At the HSE06 level, NiMoF6 [R-3] (-1.2% uniaxial strain along [0001]) shows a computed energy gap of 2.31 eV. At the MS2 level, a nanosheet of BiSbTe3 shows a computed energy gap of 0.86 eV. According to LDA, ScIrRuB2 [I-4m2] has a computed energy gap of 0.00 eV. When BaGe2 (orthorhombic, Pnma) is measured, the band gap is 1.0 eV. According to HSE06, ThSi2-type BaGe2 [I41/amd] has a computed energy gap of 0.00 eV. According to LDA, Sc4PtAg2Ga [R-3m] has a computed energy gap of 0.00 eV. At the HSE06 level, K2H4CoSe2O10 [P-1] shows a computed energy gap of 3.99 eV. At the HSE06 level, InNbP2O8 [C2/m] shows a computed energy gap of 3.12 eV. At the r2SCAN level, Cu2Ge [Pnma] shows a computed energy gap of 0.00 eV. According to PBEsol, Ti5Mn3 [P4/mmm] has a computed energy gap of 0.00 eV. According to HSE06, CdHg2ZnTe4 [P-4m2] has a computed energy gap of 0.75 eV. At the vdW-DF-cx level, LiHg2AlSe4 [I-4] shows a computed energy gap of 0.99 eV. According to HSE06, In3BP4 [Amm2] has a computed energy gap of 0.73 eV. At the HSE06 level, Mg2As2O7 [P-1] shows a computed energy gap of 5.04 eV. According to LDA (VWN), ScZr4TiGe4 [P4/m] has a computed energy gap of 0.00 eV. According to HSE06, CdMg5Se6 [P3m1] has a computed energy gap of 2.72 eV. According to HSE06, GeSi4C2 [R3m] has a computed energy gap of 0.00 eV. According to PBEsol+DMFT, Cs2CoF5 [P4/mmm] has a computed energy gap of 4.35 eV. According to HSE12, Co3IrN [Pm-3m] has a computed energy gap of 0.00 eV. In the lab, Sc2CdS4 (Fd-3m) shows an optical gap of 2.3 eV (spinel, optical absorption). According to HSE06, spinel Sc2CdS4 has a computed energy gap of 1.97 eV. At the vdW-DF3-opt1 level, NbMoCo [P2/m] shows a computed energy gap of 0.00 eV. According to HSE06, BeHg2Te3 [Cmc21] has a computed energy gap of 1.18 eV. According to HSEsol, CuO2F [C2221] (on the lattice of AuO2F) has a computed energy gap of 1.36 eV. At the HSE06 level, GdCuSTe [R-3m] (-1% uniaxial strain along [0001]) shows a computed energy gap of 1.70 eV. At the HSE06 level, VCoNi2Si8 [R-3m] (at 6 GPa) shows a computed energy gap of 0.00 eV. At the PBEsol level, RbLiH2Br2Cl2 [C2] (C2 order with 67% unlike pairs) shows a computed energy gap of 4.65 eV. According to MS2, Ti6IrS2 [P-62m] has a computed energy gap of 0.00 eV. At the PBEsol level, GaIn5As3Sb3 [Pmm2] (+3.6% uniaxial strain along [100]) (remark: doubtful: the gap is so narrow that the bands may be crossed or inverted) shows a computed energy gap of 0.05 eV. According to HSE06, C3H6CrN2O6 [P21/m] (at 2 GPa) has a computed energy gap of 2.76 eV. At the PBEsol level, Pt2SnGeSe2 [P21] (-3% biaxial strain in the (001) plane) shows a computed energy gap of 0.30 eV. In experiments on LaNiAl (phase not stated), the band gap is 0 eV (a metal, no gap). At the AM05 level, LaNiAl [C2/m] shows a computed energy gap of 0.00 eV. According to rVV10, C18H10Te4 [P-1] has a computed energy gap of 0.00 eV. At the PBE0-1/3 level, Cd3ZnSSe3 [P3m1] (-0.75% uniaxial strain along [1-100]) shows a computed energy gap of 2.77 eV.